Simulation summary

Within PBEsol on HSE06 geometries, an O interstitial defect complexed with an O interstitial defect in beta-Si3N4 (P6_3/m) (charge -1, spin 1/2, about C1 symmetry, nucleus: N with 3 Si at 1.68 to 1.73 Å, 2.39 Å from the atom with the most spin) is found to have a ¹⁴N Fermi contact hyperfine constant of 17.0 MHz, a dipolar hyperfine coupling T of ¹⁴N (A∥ = A_iso + 2T) of 3.96 MHz, a ¹⁴N quadrupole coupling constant e²qQ/h of -1.63 MHz and a ∫(ρ↑ − ρ↓) dV over the atom's Voronoi cell of 0.075 electrons.

Within DD-PBE0 on HSE06 geometries, a gallium–nitrogen divacancy in wurtzite GaN (charge -1, spin 1/2, about C1 symmetry, nucleus: N with 4 Ga at 1.94 to 1.96 Å, 2.97 Å from the atom with the most spin) is found to have a ¹⁴N Fermi contact hyperfine constant of 4.06 MHz, a dipolar hyperfine coupling T of ¹⁴N (A∥ = A_iso + 2T) of 2.11 MHz, a ¹⁴N quadrupole coupling constant e²qQ/h of 0.05 MHz and a ∫(ρ↑ − ρ↓) dV over the atom's Voronoi cell of 0.037 electrons.